Simulation summary

r2SCAN gives the (100) W5Mo7 surface [C2/m, No. 12] (13.3 Å film) a mean distance to the nearest neighbour of 2.681 Å, a distance between the film's outermost nuclei of 11.01 Å and a shortest distance between two atoms of 2.650 Å.

PBEsol gives the (10-10) SrPtZn surface [P-62m, No. 189] (12.5 Å film) a work function of 2.42 eV.

r²SCAN+D3(BJ) predicts that a 2D form of HfSeH2 [R-3m, No. 166] (2 layers) has a cleavage energy of 0.42 J/m2.

HSE06 predicts that the (110) surface of TaIr [P4/mmm] (6.0 Å film) has a density of states within about 0.2 eV of the Fermi level of 0.928 states/eV per atom.